Calculated properties

compound; space group; case; functional; remark; result; expt.
Mo2C (101) grown on PbZrO3 (011); -; -; r2SCAN+rVV10; -; "closest atomic contact across the interface 1.95 angstrom; dipole potential step across the interface -0.0860 eV"; -
Ag (111) grown on ScAlO3 (100), lattice match 3; -; -; r2SCAN+rVV10; this method failed a lab check: work of separation; interface separation energy 0.954 J/m2; -
YAg (111)/Bi2GeTe4 (0001) interface; -; -; r2SCAN+rVV10 with HSE06 band edges; this method failed a lab check: a barrier's change between two metals on one substrate; EF − Ev at the interface 0.475 eV; -
P-3m1 TiTe2(0001) on Fm-3m Mg2Ge(111); -; -; r2SCAN+rVV10; -; "closest atomic contact across the interface 2.93 angstrom; dipole potential step across the interface 1.76 eV"; -
Pna21 LiB3O5(100) on F-43m InP(110); -; -; r2SCAN+rVV10; -; "interface separation energy 0.500 J/m2; closest atomic contact across the interface 2.15 angstrom; dipole potential step across the interface -2.26 eV"; -
NaO (10-10)/CuInS2 (110) heterostructure; -; -; r2SCAN+rVV10 with HSE06 band edges; -; "ΔEv (NaO relative to CuInS2) -1.10 eV; ΔEc (NaO relative to CuInS2) 1.69 eV"; -
NbGe2 (10-10)/AgScSe2 (10-10) interface; -; -; r2SCAN+rVV10 with HSE06 band edges; this method failed a lab check: a barrier's change between two metals on one substrate; "Ec − EF at the interface 0.545 eV; EF − Ev at the interface 0.806 eV"; -
Cr in contact with InAlP2 (110); -; -; DFT (r2SCAN); -; interfacial energy 1.44 J/m2; -
Mo2C; Pbcn; -; r2SCAN+rVV10; -; heat of formation -0.1 eV per atom; formation enthalpy -52.3 kJ/mol (orthorhombic, 298 K)
ScSb (100)/BaMoO4 (001) interface; -; -; r2SCAN+rVV10 with HSE06 band edges; this method failed a lab check: a barrier's change between two metals on one substrate; "Ec − EF at the interface 0.743 eV; EF − Ev at the interface 4.78 eV"; -
CuAl (10-1) grown on RbLuS2 (10-11); -; -; r2SCAN+rVV10; this method failed a lab check: work of separation; interface separation energy 0.639 J/m2; -
Fm-3m Pt(100) on Cm InGa3N4(010) [wurtzite (11-20)]; -; -; r2SCAN+rVV10; -; "closest atomic contact across the interface 2.04 angstrom; dipole potential step across the interface 1.18 eV"; -
bilayer with InSe on top of In2Se3-oct; -; -; r2SCAN+rVV10 with HSE06 band edges; this method failed a lab check: barrier for holes; ΔEv (In2Se3-oct relative to InSe) -0.324 eV; -
Li (100) grown on PdSi (011), lattice match 2; -; -; r2SCAN+rVV10; -; "interface separation energy 2.16 J/m2; closest atomic contact across the interface 2.42 angstrom; work function difference (Li minus PdSi) -1.75 eV"; -
V3C2; Cmcm, no. 63; -; DFT (r2SCAN); -; bulk elastic modulus 288 GPa; -
Ag (100) grown on LaOBr (001); -; -; r2SCAN+rVV10; -; "closest atomic contact across the interface 3.17 angstrom; dipole potential step across the interface 0.662 eV"; -
L12 HfAl3; -; (221) surface plane; DFT (r2SCAN); -; specific surface energy 1.4 J/m2; -
Li2Sr3Sn2; Immm, no. 71; -; DFT (r2SCAN); -; heat of formation -0.4 eV per atom; -
MgO2H2 (0001)/cubic GaN (110) heterostructure, lattice match 3; -; -; r2SCAN+rVV10 with HSE06 band edges; -; "ΔEv (MgO2H2 relative to GaN) -2.05 eV; ΔEc (MgO2H2 relative to GaN) 1.49 eV"; -
Zn3P2 (100)/CuInSe2 (110) heterostructure; -; -; r2SCAN+rVV10 with HSE06 band edges; -; "ΔEv (Zn3P2 relative to CuInSe2) 0.375 eV; ΔEc (Zn3P2 relative to CuInSe2) 0.804 eV"; -
rhombohedral Al2O3 (0001)/AlInP2 (100) [zincblende (110)] heterostructure; -; -; r2SCAN+rVV10 with HSE06 band edges; -; "ΔEv (Al2O3 relative to AlInP2) -2.15 eV; ΔEc (Al2O3 relative to AlInP2) 3.86 eV"; -
TiAl (101) grown on RbCl (110), lattice match 4; -; -; r2SCAN+rVV10; this method failed a lab check: work of separation; interface separation energy 0.475 J/m2; -
amorphous Al0.5Zr0.5O1.07N0.46 gate dielectric on GaN; -; -; DFT (r2SCAN); a learned potential made the glass; "density of the insulating layer 4.34 g cm⁻³; electronic dielectric constant of the gate insulator 4.42"; -
Mg3P2 (110) grown on MgAl2O4 (110); -; -; r2SCAN+rVV10; -; "interface separation energy 1.58 J/m2; closest atomic contact across the interface 1.91 angstrom; dipole potential step across the interface 0.563 eV"; -
interface of β-(Al0.75In0.25)2O3 with β-Ga2O3, (−201) orientation, at the in-plane lattice constant of β-Ga2O3; -; -; a dielectric-dependent hybrid + SOC; -; "ΔEc (β-Ga2O3 relative to β-(Al0.75In0.25)2O3) -1.01 eV; calculated bandgap of β-(Al0.75In0.25)2O3 6.11 eV; calculated bandgap of β-Ga2O3 5.05 eV"; -
NbB2 (10-11) grown on TaB2 (10-11); -; -; r2SCAN+rVV10; -; "interface separation energy 4.01 J/m2; closest atomic contact across the interface 1.78 angstrom; work function difference (NbB2 minus TaB2) -0.102 eV"; -
bilayer with antimonene on top of SnS2; -; -; r2SCAN+rVV10; unreliable, as it has next to no gap; "Eb 11.5 meV Å⁻²; d_int 3.61 angstrom; interlayer dipole step -0.0517 eV"; -
PbSe (111)/BaAl2O4 (0001) heterostructure; -; -; r2SCAN+rVV10 with HSE06 band edges; -; "ΔEv (PbSe relative to BaAl2O4) 2.97 eV; ΔEc (PbSe relative to BaAl2O4) -2.35 eV"; -
Al (100)/MgGeP2 (110) interface; -; -; r2SCAN+rVV10 with HSE06 band edges; this method failed a lab check: a barrier's change between two metals on one substrate; "Ec − EF at the interface 0.727 eV; EF − Ev at the interface 1.36 eV"; -
Hf (0001) grown on YOF (0001); -; -; r2SCAN+rVV10; this method failed a lab check: work of separation; interface separation energy 0.910 J/m2; -
TiAlN2 (001) [rock salt (100)] grown on MgO (100); -; -; r2SCAN+rVV10; this method failed a lab check: work of separation; interface separation energy 2.99 J/m2; -
bcc W (110) grown on Mo2N (101); -; -; r2SCAN+rVV10; -; "interface separation energy 5.35 J/m2; closest atomic contact across the interface 2.44 angstrom; work function difference (W minus Mo2N) 1.31 eV"; -